Computed values

compound; symmetry; theory; bulk modulus [GPa]
SbO(PO4); C2/c, no. 15; PBEsol; 90
ThNbN3; Cmcm; r2SCAN; 175
Bi2GeTe4; R3m, no. 160; r2SCAN+rVV10; 31
Y2Zn2Ga3; Cmcm, no. 63; r2SCAN; 84